In the lab, unstrained HfO2 (monoclinic, P21/c) shows a band gap of 5.7 eV.
Q: What does HSE12 give for m-HfO2 (+2% [001] uniaxial strain)?
A: The computed band gap is 6.20 eV.

Q: What does PBEsol+D3(BJ) give for Mg2ZnO3 (I4/mmm)?
A: The computed smallest direct gap is 3.392 eV.

Task: estimate the PET-OMat-S (machine-learned potential) result for Sc2HfAg (P4/mmm).
Answer: formation energy per atom -0.13 eV atom⁻¹

Q: What does HSE06@PBE give for BAl3Sb4 (P-4m2)?
A: The computed band gap is 0.80 eV.

Q: What does GFN1-xTB (tight binding) give for TaPt8 (I4/mmm)?
A: The frequency of the lowest Γ-point optical mode (negative values denote imaginary frequencies) is 69.05 cm^-1.

Task: estimate the r2SCAN+D3(BJ) result for Nb3MoS8 (R3m).
Answer: frequency of the lowest Γ-point optical mode (negative values denote imaginary frequencies) 73.07 cm^-1

Task: estimate the HSE06 hybrid DFT result for NbVPd2 (P4/mmm) (in the unit cell of TaNbPd2) (remark: without LO-TO splitting).
Answer: ω_max(Γ) 196 cm^-1

Q: What does rVV10 give for Sb2Te5 (C2/m)?
A: The formation energy per atom is 0.03 eV atom⁻¹.